SrBiO3 (R3) by HSE06 -> calculated energy band gap 3.17 eV
Sr4In6O12Te (I-43m) by LC-ωPBE -> calculated energy band gap 7.23 eV
MoCr2Al (Fm-3m) by HSE06 (remark: doubtful) -> calculated energy band gap 0.00 eV
Hf2Zn3Ga (Pmm2) by HSE06 -> calculated energy band gap 0.00 eV